According to r2SCAN+rVV10, a neutral Ca vacancy in a sheet of CaO4Cl2 (28-atom cell) has a work function Φ of 4.8 eV.
According to LDA, the HfTiMoCu(110) surface (space group P4mm, no. 99) (d_slab = 9.1 Å) has a calculated bandgap energy of 0.0 eV.